ZrGeSb (Pnma, orthorhombic); GGA-PBEsol; calculated band-gap energy: 0.00 eV
La₃BiO₄Se₃ (Amm2, orthorhombic); r2SCAN meta-GGA; calculated band-gap energy: 1.73 eV
ThTaN₃ (R3c, rhombohedral); r2SCAN meta-GGA; calculated band-gap energy: 2.21 eV
MgMo₄B₄ (Pmmn, orthorhombic); r2SCAN+rVV10; calculated band-gap energy: 0.00 eV
ordered Hg₀.₂₅Zn₀.₇₅S (I-42m, tetragonal); HSE06 hybrid DFT; calculated band-gap energy: 2.42 eV
SrYGa2 (Pmmn); GGA-PBE; calculated band-gap energy: 0.00 eV
ordered TlI₀.₅Cl₀.₅ (P4/mmm, tetragonal); r2SCAN+rVV10; calculated band-gap energy: 2.03 eV
HgCd₂Cl₆ (R-3m, rhombohedral); HSE06 hybrid DFT; calculated band-gap energy: 3.61 eV